DFT results

* a-SiO2 (4.1 OH/nm²), reaction O-H* + WCl5 → O-WCl4* + HCl, surface cell area 1.45 nm²: HSE06-D3(BJ)//r2SCAN+rVV10 (remark: r2SCAN+rVV10 missed its lab check on barriers; a lower path may exist; one patch of a glass that a learned potential made; the saddle may be that of another motion; the slab has a lower form) activation barrier (from the adsorbed state) 0.64 eV, transition-state energy (relative to the separated reactants) -0.56 eV
* Si(110), with one H on each top Si atom, etch step (*Si)(*SiH)2SiF + HCl(g) → (*SiH)2SiClF + *SiH (HCl breaking the Si-Si back bond), 1.25 nm² cell: HSE06-D3(BJ)//r2SCAN+rVV10 with a ωB97M-V cluster correction (remark: r2SCAN+rVV10 missed its lab check on barriers) activation barrier (from the adsorbed state) 2.34 eV, transition-state energy (relative to the separated reactants) 2.11 eV, reverse barrier 2.79 eV